Simulation summary

[HSE06-D3(BJ)//r2SCAN+rVV10 with a CCSD(T) cluster correction] H-Ge(111) surface with each top Ge atom singly terminated, etch step (*Ge)SiH3 + HF(g) + H2O(g) → *GeH + H2O(g) + SiH3F(g) (HF breaking the last Si-Ge back bond, with H2O as the proton's relay), in-plane cell area of 1.25 nm² (remark: not checked against measurements): co-adsorption energy of both molecules before reaction (negative if bound) = -0.59 eV, reaction energy (from the separated reactants to the separated products) = -0.80 eV, reaction energy (from the separated reactants to the adsorbed products, before desorption) = -1.23 eV, desorption energy of both gaseous products = 0.44 eV
[HSE06-D3(BJ)//r2SCAN+rVV10] α-cristobalite SiO2(101) with 4.9 single silanols per nm², reaction Sn-O-H* + Sn(NMe2)4 → Sn-O-Sn(NMe2)3* + HNMe2 (next cycle's ligand exchange; following O-H* + SnCl4 → O-SnCl3* + HCl and then O-SnCl3* + H2O → O-SnCl2(OH)* + HCl and then O-SnCl2(OH)* + H2O → O-SnCl(OH)2* + HCl and then O-SnCl(OH)2* + H2O → O-Sn(OH)3* + HCl; the grafted Sn is bonded to one O and one OH of the surface), 1.63 nm² cell (remark: the starting surface has a lower form): calculated gap of the thin slab with its surface states (before the step) = 6.18 eV, highest occupied level of the slab (before the step, relative to vacuum) = -8.82 eV, lowest unoccupied level of the slab (before the step, relative to vacuum) = -2.64 eV, calculated gap of the thin slab with its surface states (at the transition state) = 3.92 eV, calculated gap of the thin slab with its surface states (after the step, with any gaseous product gone) = 3.81 eV, highest occupied level of the slab (after the step, with any gaseous product gone, relative to vacuum) = -5.37 eV
[G0W0@ωB97X-D3(BJ)//ωB97X-D3(BJ)] gaseous RuCpH, name: (cyclopentadienyl)hydridoruthenium (remark: not checked against measurements): binding energy of occupied level 7 (counted from the highest, with levels of like energy grouped) = 13.3 eV, binding energy of occupied level 8 (counted from the highest, with levels of like energy grouped) = 13.5 eV, binding energy of occupied level 9 (counted from the highest, with levels of like energy grouped) = 14.4 eV, binding energy of occupied level 10 (counted from the highest, with levels of like energy grouped) = 18.0 eV, binding energy of occupied level 11 (counted from the highest, with levels of like energy grouped) = 18.4 eV, binding energy of occupied level 12 (counted from the highest, with levels of like energy grouped) = 23.0 eV
[rev-vdW-DF2] the reaction Ir(C2H4)2(acac)* → Ir(C2H4)(acac)* + C2H4* on Ir(111) precovered with 23.0 B per nm², 1.61 nm² cell, acac: acetylacetonate (remark: this method missed its lab check on clean surfaces' barriers; the layer has a lower arrangement that the search missed; the search may have missed a lower arrangement of the layer; DFT didn't follow the whole path; the clean surface's value is doubtful; it binds differently on the clean surface): energy of the transition state less that on the clean surface, both relative to the gas = 0.20 eV
[HISS] wurtzite ZnO [P63mc], Sn on Zn's site, net spin 0 μB at charge +2 and 1 μB at charge +1 (remark: from an extrapolated curve; such values missed their lab check): relaxation energy (charge +1, from the geometry of charge +2) = 0.49 eV, Huang Rhys factor (charge +1, from the geometry of charge +2) = 11
[DFT (r2SCAN)] zinc-blende AlAs [F-43m], Ge on Al's site, net spin 0 μB at charge +1 and 1 μB at charge 0 (remark: this method missed its lab check): transition level above valence band (+1/0) = 1.57 eV, transition level below conduction band (+1/0) = 0.24 eV
[finite-field PBEsol] Si(100)-(2×1):H,OH (one of each per dimer, OH at the same end of every dimer in a row), those unreacted Si-H bonds that were held in place (3 per cell) around the step O-H* + O-HfCl3* → (O)2HfCl2* + HCl (earlier: HfCl4 binds at O-H and loses Cl as HCl), simulation cell of 1.2 nm² (remark: not checked against measurements; each bond is taken as a local mode): summed infrared intensity of their stretches (before the step, field normal to the surface) = 17 km/mol
[DFT (r2SCAN)] orthorhombic Rh₂Si (rhodium silicide) [Pnma], (001) slab, Co₂Si-type, b < a < c convention, 22.1 Å slab, 1×1-relaxed, 0.80 Å spacing between the planes at the cut, Rh outermost on both faces, Rh site 1.85 Å below the outermost atom (remark: r2SCAN probably overstates the clean faces' magnetism): outward displacement from the bulk site = -0.05 Å, lateral displacement from the bulk site = 0.04 Å, Bader charge = -0.68 e, shortest Rh-Si distance = 2.342 Å
[HSE06 on r2SCAN geometries] a-InGaO (In:Ga = 1:5), O atom (bonded to 3 Ga; 3.66 Å from the defect) at an O vacancy (charge +2; the missing O was bonded to 1 In and 2 Ga; nearest metals Ga at 2.1 Å, In at 2.3 Å, Ga at 3.1 Å, Ga at 3.5 Å and In at 3.6 Å) (remark: such values missed their lab check; a learned potential made the glass): quadrupole coupling C_Q of ¹⁷O = -5.27 MHz
[r2SCAN + harmonic transition-state theory] Ta [Im-3m], S migration by the interstitial mechanism (remark: not checked against measurements): log10 of the diffusivity in m²/s (100 °C) = -22.9, log10 of the diffusivity in m²/s (400 °C) = -15.7, log10 of the diffusivity in m²/s (800 °C) = -12.3, activation energy of diffusion (Arrhenius slope at 400 °C) = 1.20 eV, log10 of the diffusion prefactor D0 in m²/s (400 °C) = -6.7
[HSE06 on r2SCAN geometries] InSb:Ge (F-43m, N_Ge = 9.0×10²⁰ cm⁻³, 6.25% of Sb sites), periodically repeated neutral impurity, at the pure host's r2SCAN+rVV10 lattice constants, SOC not included (remark: not checked against measurements): dopant scattering potential for holes (rms matrix element times cell volume, between states 0.68 Å⁻¹ apart and 0.27 eV from the band edge) = 59 eV Å³
[DD-RSH-CAM] cristobalite-like GeSe₂ [I4̄2d], ruthenium substitutional on germanium (remark: less sure for a partly filled d or f shell): transition level above valence band (+1/0) = 0.62 eV, transition level below conduction band (+1/0) = 2.23 eV
[r2SCAN+rVV10] sulfur-substituted ZnO in the wurtzite structure at an anion-site concentration of 8.33%, unstressed, Zn₄₈O₄₄S₄ simulation cell, collective (uniform) polarization switching through a layered hexagonal intermediate structure: volume per cation site (at the transition state) = 23.62 Å³, c/a ratio (at the transition state) = 1.335, calculated band gap (at the transition state) = 1.4 eV
[DFT-LDA] Mg+Ta co-substituted HfO₂ with the tetragonal P42/nmc structure (cation-site fractions: 3.12% Mg, 6.25% Ta), zero pressure, one Hf₂₉Ta₂MgO₆₄ SQS (remark: the same calculation in r2SCAN+rVV10 missed its lab check): energy relative to the polar Pca21 phase = 63.1 meV per formula unit
[rev-vdW-DF2//r2SCAN+rVV10] MgF₂(110) slab, reaction Mg* + F* + Htfac(g) → Mg(tfac)* + HF(g) (tfac = trifluoroacetylacetonate) at a top Mg atom (originally bonded to 5 F), cell area 1.58 nm² (remark: not checked against measurements): reaction energy of the ligand's uptake = -0.34 eV
[RPBE//rev-vdW-DF2] dissociation of adsorbed cyclo[CCHCHCHCH] into cyclo[CCCHCHCH]* and H* on Rh(100) (remark: not checked against measurements): reaction energy (each species adsorbed separately) = 0.10 eV
[HSE06 ΔSCF on r2SCAN+rVV10 geometries] hydroxylated (0001) surface of hexagonal La₂O₃ with 10.0 OH groups per nm², C atom (in C2H3O2; bonded to 2 O and C) of reacted acetic acid (split into C2H3O2 (on La) and H (on O)), surface coverage 0.83 nm⁻² (remark: its lab check passed, but had no case like this; one of several forms of this termination; the surface is metastable, as it has a lower form; other products may be lower; a little less sure, as it converged slowly): core-level C 1s binding energy (from the vacuum level of the adsorbate-free surface, calibrated to one measured line) = 292.63 eV
[RPBE//rev-vdW-DF2] reaction Cu(P(CH3)3)(Cp)* → Cu(P(CH3)3)* + (Cp)* on Al-terminated θ-CuAl2(001) precovered with 16.4 H per nm², A = 1.83 nm² (remark: the surface itself rearranges; the layer rearranges into a higher form than its reference, and a lower one may exist; the saddle has no imaginary mode on a rigid slab; may include a further rebuilding of the surface; the reactant is unbound in this method, so this means little; the top lies below the separated reactants or products): activation barrier from the adsorbed reactant = -0.50 eV
[ωB97M-V/SMD//B3LYP-D4] second transition state in the aqueous cleavage of the Si-C bond of SiF3-CH2F (a cluster model of a low-k film, as made or after a plasma) by F⁻, 3 further explicit waters, etchant at 1 mol/L, associative path; at this point: Si-O forms: Si-C Wiberg bond order (bond to the leaving group) = 0.73, intrinsic atomic orbital charge on the central Si = 1.93 e, intrinsic atomic orbital charge on the leaving C = -0.38 e, Si-O Wiberg bond order (forming bond) = 0.08
[HSE06 on r2SCAN+rVV10 geometries] rutile TiO2 with 3 V for Ti and 1 Li for Ti in 16 formula units, lowest arrangement found, stress-free, space group P1 (remark: not checked against measurements): calculated band gap = 2.9 eV
[r2SCAN + SOC] orthorhombic CaNiIn₄ intermetallic [Cmcm] (remark: not checked against measurements): ballistic conductance per area (across the (001) plane) = 0.436 ×10¹⁵ S/m², ballistic conductance per area (across the (100) plane) = 0.543 ×10¹⁵ S/m², ballistic conductance per area (across the (010) plane) = 0.373 ×10¹⁵ S/m², ballistic conductance per area (across the (110) plane) = 0.536 ×10¹⁵ S/m², ballistic conductance per area (across the (101) plane) = 0.516 ×10¹⁵ S/m², ballistic conductance per area (across the (011) plane) = 0.442 ×10¹⁵ S/m²
[PW6B95-D3(BJ)//ωB97X-D3(BJ)] vapor-phase ligand metathesis of Si(CH₂CH₃)₃(CH₃) with Zn(C₂H₅)₂ giving Si(CH₂CH₃)₄ and Zn(C₂H₅)(CH₃) (remark: not checked against measurements): activation enthalpy at 298 K (from separated reactants, singlet path) = 193.6 kJ/mol
[PBEsol on rescaled r2SCAN geometries] TiSi2 [Fddd], free-standing 0.62 nm thick (010) film, with a the shortest axis and c the longest, 9 atomic layers, both faces Si-terminated and cut 0.72 Å above the next Ti layer, with 4.9 N atoms/nm² adsorbed in an ordered layer on the top face (remark: partly reconstructed from the ideal cut): density of states at the Fermi level (per atom of the conductor) = 0.589 states/(eV atom)
[DFT (PBEsol)] non-crystalline Ru₃₅Zr₆₅, amorphized by a melt-quench cycle (remark: not fully relaxed; a learned potential made the glass): shortest distance from Ru to the nearest Ru = 2.54 Å, shortest distance from Ru to the nearest Zr = 2.43 Å, shortest distance from Zr to the nearest Zr = 2.79 Å
[RPBE] a single Al adatom on Nb(110) (remark: the same calculation in r2SCAN+rVV10 missed its lab check on barriers): hopping diffusion barrier in the easiest direction = 0.274 eV
[r2SCAN+rVV10] isolated Ag adatom on Hf(0001) at an A step (square microfacet) (remark: this method missed its lab check on metal adatoms; the program warned about an electronic state; the slab's magnetism may be an artefact): adsorption energy at the step's foot, from the free atom (negative if bound) = -3.810 eV
[transition-state theory on PBEsol with r2SCAN+rVV10's prefactor] a single Bi adatom on bare AlN(10-10) (remark: the same calculation in r2SCAN+rVV10 missed its lab check on barriers): rate per path of hopping in the easiest direction (25 °C) = 56000 s⁻¹, rate per path of hopping in the easiest direction (100 °C) = 1.8e+06 s⁻¹, rate per path of hopping in the easiest direction (250 °C) = 9e+07 s⁻¹, rate per path of hopping in the easiest direction (400 °C) = 7.9e+08 s⁻¹
[r2SCAN+rVV10] bilayer of BiTeCl (Te-Bi-Cl from the bottom) on BiTeCl (Cl-Bi-Te from the bottom) with its upper layer shifted 5/12 of the cell's long diagonal from AcB BaC stacking, sites lettered from the bottom, anions in capitals, AcB CbA is at 1/3 (remark: not checked against measurements): energy relative to AcB CbA stacking = 9.45 meV per unit cell, interlayer spacing between the facing atomic planes = 3.459 Å
[ωB97M-V/SMD//B3LYP-D4] the second transition state in the aqueous cleavage of the Si-Ge bond of Si(OH)2-Ge on an edge of a ten-atom cage cut from silicon and capped with H, as on a (100) face, with Si elsewhere (a cluster model of SiGe) by HF2⁻, 3 further explicit waters, etchant at 1 mol/L, associative path; at this point: Si-Ge breaks: Si-Ge Wiberg bond order (bond to the leaving group) = 0.28, intrinsic atomic orbital charge on the central Si = 1.49 e, intrinsic atomic orbital charge on the leaving Ge = -0.43 e
[rev-vdW-DF2] CH₃Cl surface species on a Ni₂Al₃(101̄1) slab with aluminum termination (remark: this method missed its lab check on binding energies): harmonic free energy of adsorption at 10 Pa (200 °C) = 0.59 eV, harmonic free energy of adsorption at 10 Pa (300 °C) = 0.80 eV, harmonic free energy of adsorption at 10 Pa (400 °C) = 1.00 eV
[r2SCAN + T-matrix and Boltzmann transport] zinc-blende ZnSe [F-43m], C on Se's site, charge -2, no free-carrier scattering, 1e20 defects/cm³, 300 K, relaxation-time approximation (remark: this method missed its lab check on dopants that give free carriers; the defect's scattering is probably a little low): phonon frequency (below which 50% of the heat is carried) = 1.2 THz, phonon mean free path (below which 50% of the heat is carried) = 160 nm
[DFT (r2SCAN)] a-InZnO (In:Zn = 2:1), O atom (bonded to 3 In and 1 Zn; 3.50 Å from the defect) at interstitial H (charge -1; as H on metal; nearest metals Zn at 1.6 Å, Zn at 2.2 Å, Zn at 2.7 Å, In at 2.8 Å and Zn at 3.0 Å) (remark: such values missed their lab check; a learned potential made the glass; usually not the lowest form at this charge; includes a lasting rearrangement of the glass; the sign means little, as η is near 1): quadrupole coupling C_Q of ¹⁷O = 2.52 MHz, field-gradient asymmetry η = 1